Calculated properties

HSE06 on r²SCAN+rVV10 geometries gives an unsupported 6-cation-layer HfO2 (001) slab cleaved from the tetragonal P42/nmc phase (1 O removed from each face of the 25 Å² slab cell with 2 Cl added for each one, indexed using cell edges of 3.6, 3.6 and 5.2 Å) (remark: not checked against measurements; the film left that phase as it relaxed, and what it became depends on the search; the k-mesh can miss a band edge) an ionization energy (IE) on the side with the higher vacuum energy of 9.01 eV, an IP (surface with the lower vacuum level) of 7.82 eV, an E_vac − E_CBM at the surface with the higher vacuum level of 4.72 eV, an electron affinity of the surface with the lower vacuum level of 3.53 eV and a calculated VBM–CBM gap (counting any surface states) of 4.29 eV.